DFT results

Compound, Case, Method, Minimum non-bonding separation of adsorbate Si from surface S [Å]
trisilylamine adsorbed on a free monolayer of WS2, "coverage 0.72 per nm², intact", r2SCAN+rVV10, 3.92